formula & system & theory & remark & distance along the interface normal from the film's last cations to the 1st electrode layer [Å] & buckling of the interfacial electrode plane [Å] & net Bader charge on the half of the electrode adjacent to the interface [e/nm²] & average net Bader charge of the outermost F in the film [e] & average net Bader charge of the outermost O in the film [e] & maximum height of the film's F atoms above its outermost cation plane [Å] \\
\hline
a shorted capacitor of polar (Pca21) Hf0.5Zr0.5O2 (001) between Ti-ended TiN(111) electrodes & 8 cation planes thick, ordered alloy, rock-salt TiN strained to fit the film, abrupt single-domain model, polarization counted from cubic fluorite, with 1/2 O removed and 1/2 F added for each outermost cation at its top interface, polarized toward the top interface, at the interface that the polarization points toward & r2SCAN+rVV10 & not checked against measurements; the film reconstructed here & 2.59 & 0.17 & 3.79 & -0.83 & -1.43 & 0.70 \\